First-principles data

[DD-r²SCAN] ordered Hf0.5Zr0.5O2 (Pc), O vacancy adjacent to an Y-on-Zr substitution (VO–YZr), on the O site with 1 Hf + 2 Zr neighbours at a mean 2.11 Å, net spin 0 μB at charge +1 and 1 μB at charge 0: transition level above valence band (+1/0) = 4.21 eV, transition level below conduction band (+1/0) = 2.12 eV
[r²SCAN+rVV10 on r²SCAN geometries] excess Ni atom in non-crystalline Al3O3N, mean over cells' lowest sites (remark: not checked against measurements; a learned potential made the glass): transition level above valence band (+3/+2) = 0.07 eV, transition level above valence band (+2/+1) = 1.41 eV, transition level above valence band (+1/0) = 2.14 eV, transition level above valence band (0/-1) = 3.59 eV
[DD-RSH-CAM] InAlP2 (P-4m2), Re on In's site (remark: spin-orbit coupling matters here, and is left out; less sure for a partly filled d or f shell; a charge may not be stable): transition level above valence band (+2/+1) = 0.22 eV, transition level below conduction band (+2/+1) = 2.15 eV
[HISS] α-quartz silica (P3221), H interstitial adjacent to a Ge-on-Si substitution (H(i)–Ge(Si)), net spin 0 μB at charge +1 and 1 μB at charge 0 (remark: it has rearranged away from the named sites; one charge is never the lowest (negative U); this method missed its lab check): transition level above valence band (+1/0) = 5.80 eV, transition level below conduction band (+1/0) = 3.17 eV